With HSE06 hybrid DFT, we obtain for V2Rb2Br3Cl3 (Pm) (remark: not the ground state; doubtful: it includes the strain energy of another functional's geometry) an energy relative to the composition-weighted average of RbVBr3 and RbVCl3 in their P63/mmc forms of -39.68 meV atom⁻¹. With WC, we obtain for V2Rb2BrCl5 (Amm2) (remark: not the ground state; doubtful: it includes the strain energy of another functional's geometry) an energy relative to the composition-weighted average of RbVBr3 and RbVCl3 in their P63/mmc forms of 2.760 meV atom⁻¹.